Simulation summary

crystal	symmetry	theory	volume [Å³ per atom]
Sc4Ga2CN	#164	PBEsol	16.1
V2GaC	#166	r²SCAN	11.9
BaPtGa	#187	BLYP	28.8
Y2CdCu	P4/mmm	PET-MAD-S 1.6 (machine-learned potential)	23.4